Computed values

- gurimite (barium orthovanadate), substitutional Mg impurity at the vanadium site, 1 out of 4: PBE0-1/3 theoretical highest occupied to lowest unoccupied eigenvalue gap 3.356 eV, net μ_spin per cell 3 Bohr magnetons, largest local spin magnetic moment μ_spin 0.842 Bohr magnetons
- InPbClI2, sheet: r²SCAN ionization energy 5.8 eV
- ordered Cs1.5Na0.5S (space group P-4m2): GGA-PBEsol mean atomic volume 39 A^3/atom
- SrSn2Te3 (space group P-3m1), (11-20) surface, 11.3 Å film: r²SCAN E_surf 0.4 J/m²
- VBr2I (space group Cmcm), neutral vanadium vacancy, 32 atoms per supercell, pure elements as reference: SevenNet-0 (machine-learned potential) (remark: doubtful: it includes the strain energy of another functional's geometry) defect formation enthalpy ΔHf 2.2 eV
- Hf2PtNiSi2 (space group R3m), (11-20) surface, 8.3 Å thin film: GGA-PBEsol (remark: doubtful: the gap is so narrow that the bands may be crossed or inverted) theoretical energy gap 0.1 eV
- VSn2PtS8 (space group Cm), isolated sheet, thickness 1 layer: DFT-LDA largest local spin magnetic moment μ_spin 1.001 Bohr magnetons
- Fe2Pt, (001) slab, ~11 Å thick, outermost Fe replaced by Ni: r²SCAN E_vac − EF 4.7 eV
- AsSeCl (space group P6_3mc), isolated sheet, thickness of 5 layers: r2SCAN+D4 theoretical energy gap 0.0 eV
- V2PdCu (space group P4/mmm), substitutional Zn impurity at the Cu site, 1 out of 8: PET-OMAD-S (machine-learned potential) ΔE_sub -0.2 eV
- LaScPd5PtSi (space group Cm): N12 average DOS within approximately ±0.4 eV of the Fermi level 0.419 states/eV per atom
- Zr3Se2Te4 (space group P-3m1), substitutional Bi impurity at the Zr site (next to 6 Te), 1 out of 12: rVV10 ΔE_sub 3.1 eV
- Ba8RhAu4 (space group R-3m), neutral Ba vacancy (3-fold site), 26-atom cell: GGA-PBEsol average DOS within approximately ±0.4 eV of the Fermi level 0.685 states/eV per atom
- LaCrP2O8 (space group P-3): PBEsol+U largest local spin magnetic moment μ_spin 2.952 Bohr magnetons
- RuWO5 (space group Pmma), (1 1 0) surface, 4.0 Å thin film: DFT-LDA average DOS within approximately ±0.2 eV of the Fermi level 0.412 states/eV per atom
- TiPdSi2 (space group P4/mmm): PET-MAD-S 1.6 (machine-learned potential) VRH shear modulus G 57.42 GPa, modulus of elasticity (Hill average) 151.9 GPa, Poisson's ratio νH in the Hill approximation 0.323